formula	symmetry	case	functional	dNN(Rh–O) at q = 0 [angstrom]	off-center displacement of Rh (charge state 0) [angstrom]	dNN(Rh–O) at q = -1 [angstrom]	off-center displacement of Rh (charge state -1) [angstrom]	dNN(Rh–O) at q = -2 [angstrom]	off-center displacement of Rh (charge state -2) [angstrom]
tetragonal hafnium(IV) oxide (HfO₂)	P4₂/nmc	Rh_Hf defect	r2SCAN meta-GGA	1.95	0.33	2.01	0.35	2.21	0.02